Calculated properties

## C54 TiSi2 (Fddd), (001) surface, 6.3 Å film
DFT-PBEsol results
remark: doubtful: it includes the strain energy of another functional's geometry
surface energy: 2.1 J/m2

## rhombohedral nickel gold aluminum antimonide Ni2AuAlSb2 (11-20) surface (R3m, rhombohedral), 6.2 Å film
DFT-PBEsol results
surface energy: 1.1 J/m2

## orthorhombic hafnium zirconium nitride HfZr2N3 (010) surface (Immm, orthorhombic), 9.1 Å film
DFT (LDA) results
remark: doubtful: it includes the strain energy of another functional's geometry
surface energy: 1.9 J/m2

## CaBe2Ge2 (P4/nmm), (100) surface, 8.1 Å film
PBE+D3(BJ) results
remark: doubtful: it includes the strain energy of another functional's geometry
surface energy: 1.3 J/m2

## cubic Y-Sn compound YSn3 (111) surface (Pm-3m, cubic), 10.6 Å film
DFT (LDA) results
surface energy: 0.6 J/m2

## trigonal ZrHfCN (11-20) surface (P3m1, trigonal), 4.8 Å film
SevenNet-l3i5 (machine-learned potential) results
surface energy: 2.6 J/m2

## rhombohedral gallium aluminum oxide GaAlO3 (0001) surface (R-3, rhombohedral), 17.9 Å film
MACE-MPA-0 (machine-learned potential) results
surface energy: 1.0 J/m2

## Bi2O2Se (I4/mmm), (100) surface, 7.7 Å film
DFT-r2SCAN results
remark: doubtful: it includes the strain energy of another functional's geometry
surface energy: 0.5 J/m2